Calculated properties

## HoZnSn2 in P4/nmm
r2SCAN results
resistivity–mean free path product along the worst axis: 23.0 ×10⁻¹⁶ Ω m²